{"compound": "Lu1.5Bi0.5Sn2O7", "space_group": "Fd-3m", "system": "statistically disordered mixed crystal", "method": "r2SCAN", "formation energy from the elements [eV/atom]": -2.50}
{"compound": "tetragonal La3Ti2O7", "space_group": "I4/mmm", "method": "r2SCAN", "formation energy from the elements [eV/atom]": -3.40}
{"compound": "Co0.5Rh0.5Al", "space_group": "Pm-3m", "system": "statistically disordered mixed crystal", "method": "r2SCAN", "formation energy from the elements [eV/atom]": -0.83}
{"compound": "MgAl1.5Rh0.5O4", "space_group": "Fd-3m", "system": "statistically disordered mixed crystal", "method": "r2SCAN", "formation energy from the elements [eV/atom]": -2.82}